Computed values

| Crystal | Space group | System | Method | Remark | Result |
|---|---|---|---|---|---|
| fluorine-doped c-SrTiO3 (Pm-3m) (F on 2.08% of O sites, 1.0×10²¹ F atoms per cm³) | - | periodic array of neutral dopants, at the undoped r2SCAN lattice, no spin-orbit coupling | HSE06 on r2SCAN geometries | not checked against measurements; forms that distort the whole host were lower | n/ND 1 |
| IGZO (InGaZnO4) | P2/m | Ga-site Tc, Ga and Zn ordered in rows, charge +1, spin 3/2, about Cs symmetry, nucleus: Tc with 5 O at 1.89 to 2.09 Å, part of the defect and with the most spin | r2SCAN on HSE06 geometries | not checked against measurements | ⁹⁹Tc nuclear quadrupole coupling constant (NQCC), eQV_zz/h -50.1 MHz |
| zinc-blende GaP | - | platinum substituting for gallium (Pt_{Ga}), charge -3, atom: P with 1 Pt at 2.30 Å and 3 Ga at 2.30 to 2.31 Å, 2.3 Å from the defect | r²SCAN | - | P Bader charge q (ground state) -0.54 e; Δq_Bader(P) relative to the pristine bulk 0.26 e |
| solid Hf(C9H16NO2)2(NEt2)2 (C9H16NO2 has SMILES COCCCN=C(C)C=C(C)[O-]) | - | molecular crystal, space group C2/c, 2 formula units per primitive cell, hypothetical packing copied from the Zr analogue | r2SCAN+rVV10//rev-vdW-DF2 | the same calculation in rev-vdW-DF2 missed its lab check on differences between like compounds | static sublimation energy without vibrational contributions 169.9 kJ/mol; enthalpy of sublimation at 298 K, estimated as the static sublimation energy minus 2RT 164.9 kJ/mol |
| aqueous cleavage of the Ge-Ge bond of Ge(OGeH3)2(GeH3)-GeH3 (a cluster model of germanium under its native oxide) by water | - | 3 further explicit waters, in pure water, associative path | ωB97M-V/SMD//B3LYP-D4 | this method missed its lab check; the change with temperature is unreliable; ωB97M-V's barriers for Ge and SiGe are far above those from measured etch rates | Gibbs free energy barrier at 80 °C (largest rise from the reactants or any preceding minimum) 149.0 kJ/mol; base-10 logarithm of the per-bond Eyring rate (s⁻¹) in neat water at 80 °C -9.2; Gibbs free energy barrier at 160 °C (largest rise from the reactants or any preceding minimum) 164.5 kJ/mol; base-10 logarithm of the per-bond Eyring rate (s⁻¹) in neat water at 160 °C -6.9 |
| polar o-phase of ZrO2 (Pca2₁) | - | (011) film at -1% biaxial strain, uniform polarization reversal with oxygen crossing the cation planes, through Pbcm | r2SCAN+rVV10 | - | anion switching displacement relative to the cations (mean) 0.679 Å; Z* of an anion averaged over its travel -2.01 e |
| 4H-SiC | P63mc | C on Si's site next to Sc on Si's site, 4H polytype, charge -1, on the Si site with 4 C at 1.88 to 1.89 Å, atom: C with 3 Si at 1.82 to 1.83 Å and 1 Sc at 2.12 Å, 2.1 Å from the defect | HSE06 ΔSCF on r2SCAN geometries | such values missed their lab check | C 1s core-level shift relative to the same site in the perfect crystal -1.44 eV; C 1s BE shift referenced to the mean over C sites in the pristine host -1.47 eV |
| low quartz (SiO2) | - | complex of sulfur substituting for oxygen and hydrogen in an interstitial position (S_{O}–H_{i}), charge 0, spin 1/2, about C1 symmetry, nucleus: O with 2 Si at 1.60 to 1.61 Å, 2.4 Å from the atom with the most spin | DD-PBE0 on HSE06 geometries | this charge is never the stable one | ¹⁷O isotropic hyperfine coupling constant -27.0 MHz; anisotropic ¹⁷O hyperfine coupling constant b (A∥ = a + 2b) -3.60 MHz; oxygen-17 quadrupole coupling constant (QCC) -5.71 MHz; Voronoi atomic spin population ρ 0.021 electrons |
| amorphous In-Zn mixed oxide with a molar In-to-Zn ratio of 5:1 | - | Zn atom (bonded to 4 O; 3.87 Å from the defect) at interstitial H (charge -1; as H on metal; nearest metals In at 1.9 Å, In at 2.0 Å, In at 2.8 Å, Zn at 3.0 Å and In at 3.2 Å) | LAK on r2SCAN geometries | such values missed their lab check; a learned potential made the glass; usually not the lowest form at this charge; includes a lasting rearrangement of the glass | ⁶⁷Zn NQCC (C_Q) -25.6 MHz |
| N2O on (111)-oriented iridium with a preadsorbed MeCp density of 1.9 × 10¹⁴ cm⁻² | - | 1.61 nm² cell | r2SCAN+rVV10//rev-vdW-DF2 | the same calculation in rev-vdW-DF2 missed its lab check on clean surfaces | adsorption energy ΔE_ads (exothermic negative) -1.04 eV |
| HfO2 | Pca21 | complex of yttrium substituting for hafnium and yttrium substituting for hafnium (Y_{Hf}–Y_{Hf}), in its lowest form at each charge | r²SCAN | the pair may not be bound; not checked against measurements | charge-state -2 relaxation volume, Fermi level pinned to the valence band edge 15.4 Å3; relaxation volume in charge state -2 with the Fermi level at the conduction band minimum 11.9 Å3; strain derivative of the defect formation energy, dE_f/dε, for biaxial tension in the (001) plane, q = -2, EF at the VBM -276 meV/%; rate of change of formation energy with axial tensile strain, stress applied along [100] only, charge -2, electron chemical potential at the valence band maximum -37 meV/% |
| bare α-Al2O3 (1-102) substrate | - | N atom (bonded to 2 H and C, and to Al of the surface; donating an H bond to O) of intact adsorbed aniline, coverage 0.82 per nm² | r2SCAN+rVV10 | - | smallest bond length d(N–H) 1.02 Å; longest N-H bond distance 1.03 Å; N–C bond length 1.44 Å; interatomic distance of the N-Al bond (adsorbate to substrate) 2.06 Å; H···acceptor distance of the hydrogen bond donated to O 1.95 Å; height h above the top non-H atom of the adsorbate-free slab 1.6 Å |
| [Zr(C2H5O2)(OH)(H2O)5]2+ in water | - | distorted capped octahedral, singlet, ligand bound by 1 alcohol O, protonated at alcohol O; ligand, in any protonation state: ethylene glycol | ωB97M-V/SMD//B3LYP-D4 with no outer waters | - | highest occupied molecular orbital (HOMO) energy -10.599 eV; energy of the lowest unoccupied molecular orbital (which may be diffuse) 0.409 eV; implicit-solvent free energy of solvation -889.5 kJ/mol; dipole moment relative to the centre of mass 10.14 D |
| amorphous In-Ga oxide (In:Ga = 2:1) | - | Ga atom (bonded to 4 O; to 5 O without the defect; 2.65 Å from the defect) at interstitial H (charge -1; as H on metal; nearest metals In at 1.8 Å, In at 2.0 Å, Ga at 2.7 Å, In at 3.5 Å and In at 3.6 Å) | LAK on r2SCAN geometries | such values missed their lab check; a learned potential made the glass; usually not the lowest form at this charge; includes a lasting rearrangement of the glass; the sign means little, as η is near 1 | gallium-71 quadrupolar coupling C_Q -13.2 MHz |
| atomic H adsorbed on Al-terminated θ-CuAl2(001) precovered with 2.2 dmap per nm² | - | 1.83 nm² cell, dmap: 1-dimethylamino-2-propoxide | RPBE//rev-vdW-DF2 | the same calculation in rev-vdW-DF2 missed its lab check on clean surfaces; the surface itself rearranges; the clean surface's cell may differ in width | ΔE_ads relative to the clean surface (positive = weaker adsorption) -0.16 eV |
| (Li, Al) co-doped layered hexagonal ZnO with 16.7% Li and 16.7% Al on the cation sites, layers held flat | - | stress-free, one quasi-random Zn32Li8Al8O48 cell | r²SCAN | not checked against measurements | lattice constant a 3.403 Å; c lattice parameter 4.289 Å |
| 5-fold site on the ScF3(100) surface | - | reaction Sc* + N2H4(g) → Sc(N2H4)* at a top Sc atom (originally bonded to 5 F), 1.62 nm² cell | ωB97M-V//r2SCAN+rVV10 | not checked against measurements; includes a rearrangement of the surface | ligand-uptake reaction energy -2.04 eV |
| single Co adatom at an A step (with a square microfacet) of Mg(0001) | - | - | transition-state theory on PBEsol with r2SCAN+rVV10's prefactor | the same calculation in r2SCAN+rVV10 missed its lab check on barriers; the adatom is metastable, as it's lower once it enters or rearranges the surface | Γ_hop per path for step descent at 25 °C 170 s⁻¹; Γ_hop per path for step descent at 100 °C 19000 s⁻¹; Γ_hop per path for step descent at 250 °C 4.3e+06 s⁻¹; Γ_hop per path for step descent at 400 °C 8.8e+07 s⁻¹ |
| LaAlO3 with an amorphous structure | - | reaction La-O + CH3OH → La-OCH3 + H-O of one molecule with one La-O bond, at one 2.33 Å bond picked as typical, with the attacked La bonded to 7 O, and the leaving O to 1 Al and 2 La at angles of 98° and 131° to the bond | r2SCAN+rVV10 | barely checked against measurements; a learned potential made the glass; other bonds change too; probably about 0.2 eV too low, to judge by coupled cluster on molecules; the search is unsure in glasses with a metal; the attacked bond doesn't fully break; a higher saddle may lie on the way | activation energy relative to the molecule's lowest-energy state next to the bond 0.93 eV |
| the Si adatom on Si-terminated MnP-type PdSi(001) | - | ideal cut, lowest-energy termination | r²SCAN | not checked against measurements; its lowest form is Si vacancy plus 2 × Si adatom; a lower form of the defect may exist; may depend on the cell's size; may not be converged with the cell's size; this ideal face wouldn't be stable in equilibrium | ΔEf^eff vs. stoichiometric bulk at 300 °C -2.23 eV |
| ZrHfO4 | Pc | complex of fluorine substituting for oxygen and yttrium substituting for hafnium (F_{O}–Y_{Hf}), polar orthorhombic phase, Hf and Zr in alternate (001) planes, charge +1, spin 1/2, on the O site with 2 Hf and 1 Zr at a mean 2.11 Å, about C1 symmetry, nucleus: Zr with 7 O at 2.05 to 2.24 Å, 2.17 Å from the atom with the most spin | r2SCAN on HSE06 geometries | a lower, rearranged state exists | quadrupolar coupling constant of ⁹¹Zr 31.7 MHz; Voronoi atomic spin population ρ -0.018 electrons |
| bare (010) surface of β-Ga2O3 | - | band of the antisymmetric C-H stretch of CH3 bonded to N (mixed with the C-H stretch of CH3 bonded to Si; the lower in wavenumber of 2 such; 2 modes per cell) at the reacting site after the step SiMe3(NMe2) → SiMe3* + NMe2*, 1.4 nm² cell | r2SCAN+rVV10 | the product may have lower forms | average length of the stretching bonds 1.094 Å; interatomic force constant along the bond axis, from the Cartesian Hessian 29.2 eV/Å² |
| AlInP2 | P-4m2 | manganese substituting for aluminum (Mn_{Al}) | r2SCAN with HSE06 band edges | such peaks were too low in GaN; this method missed its lab check on levels | luminescence peak if a centre of charge 0 captures an electron radiatively 1.39 eV |
| reaction RuCl2(CO)3* → RuCl2(CO)2* + CO* on Ru/Si-terminated CsCl-type RuSi(110) precovered with 16.5 Ru per nm² | - | 0.97 nm² cell | rev-vdW-DF2 | this method missed its lab check on clean surfaces' barriers; the surface itself rearranges; the program warned about an electronic state | apparent activation barrier, referenced to the gas-phase reactant -5.68 eV; transition-state destabilization relative to the clean surface, both energies referenced to the gas (positive = less stable) -3.04 eV |
| H3PO4-facilitated water attack on cluster-modeled SiO2 (SiF3-OSi(OSiH3)3) with Si-O bond rupture in an aqueous medium | - | 3 further explicit waters, etchant at 1 mol/L, associative path | r2SCAN-D4/SMD//B3LYP-D4 | this method missed its lab check | ΔG(separated reactants → reactant complex) at 25 °C 14.5 kJ/mol; free-energy difference at 25 °C (first intermediate, an adduct, minus separated reactants) 2.3 kJ/mol; free energy of the hydrogen-transfer transition state TS2 with respect to the isolated reactants at 25 °C 5.5 kJ/mol; Gibbs energy ΔG of the 2nd intermediate (addition complex) relative to the infinitely separated reactants at 25 °C -5.6 kJ/mol; free energy of the Si–O bond-breaking transition state TS4 relative to the isolated reactants at 25 °C 27.9 kJ/mol; G_rel of the product complex (25 °C, reference: infinitely separated reactants) 21.7 kJ/mol |
| V_O + H near the interface of a-HfO2 on a-Al2O3 | - | 5.0 Å into the amorphous Al2O3 from interface 1 | HSE | one site in one model; shallow levels aren't counted; the passivant doesn't stay bonded at the defect; includes a wider rearrangement of the stack; its depth differs with its charge | thermodynamically stable charge state with EF at the valence band maximum of amorphous HfO2 3 e; charge state of lowest formation energy at the conduction band minimum of amorphous HfO2 -1 e |
| amorphous In-Zn oxide (In:Zn = 1:1) | - | In atom (bonded to 5 O; 2.57 Å from the defect) at interstitial H (charge +1; as a hydroxyl; nearest metals In at 2.6 Å, In at 2.7 Å, In at 2.8 Å, Zn at 3.0 Å and In at 3.1 Å) | LAK on r2SCAN geometries | such values missed their lab check, which had only other elements; a learned potential made the glass | nuclear quadrupole interaction constant C_Q(¹¹⁵In) 300 MHz |
| (110) surface of aluminum, initially bare, with 26.7 oxygen atoms added per square nanometer | - | recoil ejection of O from the surface, kick along the outward normal to the O atom, which has 2 O-Al bonds to the surface and is outermost, 0.90 nm² cell at 0 K | r²SCAN | this method missed its lab check on differences between elements' cohesive energies | E_removal (neutral O to infinite separation, unrelaxed) 8.98 eV |
| reaction of water with Ge(OH)3-OSiH3 (SiGe oxide cluster model) that breaks the Ge–O bond in aqueous solution | - | no further explicit waters, etchant at 1 mol/L, direct path with no adduct | ωB97M-V/C-PCM//B3LYP-D4 | this method missed its lab check | ΔG(separated reactants → reactant complex) at 25 °C 11.4 kJ/mol; free energy of the activated complex relative to the isolated reactants, new Ge-O bond forming as an old Ge-O bond breaks with H transfer, 25 °C 103.1 kJ/mol; G_rel of the product complex (25 °C, reference: infinitely separated reactants) 26.0 kJ/mol |
| the aqueous conversion of [Ag(C2O4)2]³⁻ (roughly T-shaped, singlet, ligand bound by 3 carboxyl O) to [Ag(C2O4)2]³⁻ (tetrahedral, singlet, ligand bound by 4 carboxyl O) | - | ligand, in any protonation state: oxalate | r2SCAN-D4/SMD//B3LYP-D4 with no outer waters | not checked against measurements | change in standard Gibbs free energy at 25 °C 3.2 kJ/mol |
| W | Pm-3n | helium in an interstitial position (He_{i}), under 1 bar of He, if no compound forms | r²SCAN | not checked against measurements | log10 of the helium solubility (atoms per host atom) at 100 °C -83.9; log10 of the helium solubility (atoms per host atom) at 400 °C -49.0; log10 of the helium solubility (atoms per host atom) at 800 °C -32.8 |
| one added water molecule, intact or split into two hydroxyls, in amorphous In-Ga oxide (In:Ga = 3:1) | - | - | HISS | a learned potential made the glass; not checked against measurements, and a related check on crystals missed | standard deviation over sites beside voids of the energy as two hydroxyls minus that as the intact molecule 0.48 eV |